First-principles data

BiSbS2O2 in Cmcm by DFT-PBEsol → formation enthalpy -0.82 eV atom⁻¹
Mg3La in Fm-3m by optB88-vdW → formation enthalpy -0.13 eV atom⁻¹; vs experiment: formation enthalpy -51.7 kJ/mol (DO3)